DFT results

Experimentally, Ag2S (α, P21/c) has a band gap of 0.9 eV (bulk, approximate value).
Task: estimate the hybrid DFT (HSE06) result for orthorhombic disilver sulfide (Ag2S) in P2_12_12_1, #19.
Answer: computed Eg^dir 0.11 eV